{"formula": "thiophene adsorbed on Si(111), with one H on each top Si atom", "case": "0.87 intact molecules per nm²", "xc": "r²SCAN+rVV10", "min. nonbonded d(S···H), S in adsorbate, H in surface [Å]": 2.90}